Calculated properties

WC gives YPt2Sn in P6_3/mmc (+3% uniaxial strain parallel to [1-100]) a calculated band gap of 0.00 eV.
HSE06 gives SrFeCr2O8 in P-3m1 a spin polarization around the Fermi energy of -100 %.